Computed values

tantalum niobium carbide (TaNbC<sub>2</sub>) [P4/mmm] (+2% (110) biaxial strain) was studied in PET-OMat-S (machine-learned potential), where its energy relative to the unstrained cell equals 17.98 meV/atom and its mean in-plane stress, positive in tension equals 12.22 GPa. Within SevenNet-l3i5 (machine-learned potential), the Dy-Fe-Co compound DyFeCo<sub>4</sub> [P-6m2] (-0.5% (0001) biaxial strain) is found to have an energy relative to the unstrained cell of 0.415 meV/atom and a mean in-plane stress, positive in tension of -0.955 GPa. Within MACE-MPA-0 (machine-learned potential), GeY<sub>2</sub>S<sub>4</sub> [I-4m2] (+0.75% uniaxial strain parallel to [001]) is found to have an energy relative to the unstrained cell of 0.507 meV/atom and a uniaxial stress, positive in tension of 0.892 GPa. Within PBE, wurtzite MgTe (-2% (11-20) biaxial strain) is found to have an energy relative to the unstrained cell of 4.265 meV/atom and a mean in-plane stress, positive in tension of -0.956 GPa. zirconium vanadium selenide (ZrVSe<sub>4</sub>) [Pc] (-2.4% (001) biaxial strain) was studied in SevenNet-0 (machine-learned potential), where its energy relative to the unstrained cell equals 9.074 meV/atom and its mean in-plane stress, positive in tension equals -2.803 GPa. Within r²SCAN, aluminum tantalum oxide (AlTaO<sub>4</sub>) [Cmc2<sub>1</sub>] (+0.75% (001) biaxial strain) is found to have an energy relative to the unstrained cell of 1.336 meV/atom and a mean in-plane stress, positive in tension of 2.419 GPa. Within r²SCAN, MgTiS3 [P1] (+0.75% shear strain between [100] and [010]) is found to have an energy relative to the unstrained cell of 0.115 meV/atom and a shear stress of 0.199 GPa. TaWMo2C4 [P-6m2] (-1.5% uniaxial strain along [1-100]) was studied in PET-OMat-S (machine-learned potential), where its energy relative to the unstrained cell equals 1.062 meV/atom and its uniaxial stress, positive in tension equals -1.953 GPa. hafnium nitride (Hf<sub>2</sub>N) [P4<sub>2</sub>/mnm] (+2.25% (001) biaxial strain) was studied in PBEsol (remark: doubtful), where its energy relative to the unstrained cell equals 19.76 meV/atom. scandium indium nitride (Sc<sub>4</sub>InN<sub>5</sub>) [R-3m] (-1.6% (0001) biaxial strain) was studied in BLYP, where its energy relative to the unstrained cell equals 8.755 meV/atom and its mean in-plane stress, positive in tension equals -7.316 GPa. hafnium titanium oxide (HfTiO<sub>4</sub>) [Pc] (-0.75% uniaxial strain parallel to [001]) was studied in PET-OMat-S (machine-learned potential), where its energy relative to the unstrained cell equals 0.562 meV/atom and its uniaxial stress, positive in tension equals -2.216 GPa. Ta3WC4 [R-3m] (-2% uniaxial strain along [0001]) was studied in PET-MAD-S 1.6 (machine-learned potential), where its energy relative to the unstrained cell equals 3.732 meV/atom and its uniaxial stress, positive in tension equals -5.505 GPa. Within PET-MAD-S 1.6 (machine-learned potential), HfNb2CN2 [Imm2] (-1.2% uniaxial strain along [010]) is found to have an energy relative to the unstrained cell of 3.017 meV/atom and a uniaxial stress, positive in tension of -7.130 GPa. Within PBE, bismuth copper sulfide (BiCu<sub>3</sub>S<sub>3</sub>) [R-3] (ε<sub>biax</sub> = +1.6% in the (0001) plane, all other strains zero) is found to have an energy relative to the unstrained cell of 4.204 meV/atom and a mean in-plane stress, positive in tension of 2.100 GPa. Zn<sub>5</sub>S<sub>4</sub>Se [R3m] (-2% uniaxial strain parallel to [0001]) was studied in PBEsol, where its energy relative to the unstrained cell equals 2.998 meV/atom and its uniaxial stress, positive in tension equals -2.345 GPa. HfSnTe4 [No. 82] (biaxial ε∥ = -2.4%, (001) plane) was studied in CHGNet 0.3.0 (machine-learned potential) (remark: doubtful: it relaxed to a cell whose proportions differ from the given one's by over 8%), where its energy relative to the unstrained cell equals 2.061 meV/atom and its mean in-plane stress, positive in tension equals -0.298 GPa. cubic perovskite AlLaO<sub>3</sub> (-1% uniaxial strain parallel to [001]) was studied in PBE+D3, where its energy relative to the unstrained cell equals 1.006 meV/atom and its uniaxial stress, positive in tension equals -3.018 GPa. Within PBE, hafnium zirconium oxide (HfZrO<sub>4</sub>) [P-4m2] (+2.4% (100) biaxial strain) is found to have an energy relative to the unstrained cell of 8.545 meV/atom and a mean in-plane stress, positive in tension of 4.759 GPa. silver tantalum niobium oxide (Ag<sub>2</sub>TaNbO<sub>6</sub>) [R3] (ε<sub>biax</sub> = +2% in the (11-20) plane, all other strains zero) was studied in PBE, where its energy relative to the unstrained cell equals 7.978 meV/atom and its mean in-plane stress, positive in tension equals 5.145 GPa. Within PBEsol, Sn<sub>2</sub>GeTe<sub>3</sub> [P-3m1] (-1.2% uniaxial strain parallel to [1-100]) is found to have an energy relative to the unstrained cell of 0.381 meV/atom and a uniaxial stress, positive in tension of -0.483 GPa. Within PBEsol, hafnium zirconium oxide (HfZr<sub>3</sub>O<sub>8</sub>) [P-4m2] (-1.5% (001) biaxial strain) is found to have an energy relative to the unstrained cell of 9.470 meV/atom and a mean in-plane stress, positive in tension of -9.096 GPa. Within SevenNet-l3i5 (machine-learned potential), fluorite-type CoSi<sub>2</sub> (-1% (111) biaxial strain) is found to have an energy relative to the unstrained cell of 1.849 meV/atom and a mean in-plane stress, positive in tension of -2.271 GPa. Within PET-OMat-S (machine-learned potential), tungsten molybdenum chromium nitride (WMo<sub>2</sub>CrN<sub>4</sub>) [P3m1] (-3% uniaxial strain parallel to [0001]) is found to have an energy relative to the unstrained cell of 17.04 meV/atom and a uniaxial stress, positive in tension of -19.39 GPa. Within PET-OMat-S (machine-learned potential), Rb<sub>2</sub>KCs<sub>3</sub>Cl<sub>3</sub>Br<sub>3</sub> [Cmm2] (ε<sub>biax</sub> = +3.6% in the (010) plane, all other strains zero) is found to have an energy relative to the unstrained cell of 8.219 meV/atom and a mean in-plane stress, positive in tension of 0.844 GPa. tin silicide (SnSi<sub>3</sub>) [Fmm2] (under +3.6% shear between [100] and [001]) was studied in LDA, where its energy relative to the unstrained cell equals 4.088 meV/atom and its shear stress equals 1.525 GPa. MgZnO2 [R-3m] (+2% biaxial strain in the (0001) plane) was studied in CHGNet 0.3.0 (machine-learned potential), where its energy relative to the unstrained cell equals 6.687 meV/atom and its mean in-plane stress, positive in tension equals 5.117 GPa. Within PBE+D3(BJ), Bi<sub>6</sub>TeSe<sub>5</sub> [P3m1] (ε<sub>biax</sub> = -1.5% in the (0001) plane, all other strains zero) is found to have an energy relative to the unstrained cell of 4.739 meV/atom and a mean in-plane stress, positive in tension of -1.738 GPa. Within PET-OMat-S (machine-learned potential), Mn2Fe2CoNi3 [P4mm] (-1.5% biaxial strain in the (001) plane) is found to have an energy relative to the unstrained cell of 2.290 meV/atom and a mean in-plane stress, positive in tension of -1.976 GPa. scandium indium aluminum nitride (Sc<sub>3</sub>InAlN<sub>5</sub>) [I4mm] (+2% (110) biaxial strain) was studied in PET-MAD-S 1.6+D3(BJ) (machine-learned potential), where its energy relative to the unstrained cell equals 10.48 meV/atom and its mean in-plane stress, positive in tension equals 7.286 GPa. Within r²SCAN, BaSb<sub>2</sub>O<sub>6</sub> [P-31m] (ε<sub>biax</sub> = +2.4% in the (0001) plane, all other strains zero) is found to have an energy relative to the unstrained cell of 17.25 meV/atom and a mean in-plane stress, positive in tension of 6.925 GPa. Within PBE+SOC, rutile SnO<sub>2</sub> (under +0.75% shear between [100] and [001]) is found to have an energy relative to the unstrained cell of 0.187 meV/atom and a shear stress of 0.634 GPa. PtHfS<sub>2</sub>Se<sub>2</sub> [P2/m] (under +1.12% shear between [001] and [010]) was studied in PBE+D3(BJ), where its energy relative to the unstrained cell equals 0.256 meV/atom and its shear stress equals 0.379 GPa.